With r2SCAN, we obtain for Ga15 Ge1 Ir16 Os16 Ti16 [I-43m, No. 217] a magnetic moment per atom of 0.00 μB/atom. With HSE06, we obtain for X1-Tb2SiO5 (remark: 4f moments left out) a magnetic moment per atom of 0.00 μB/atom.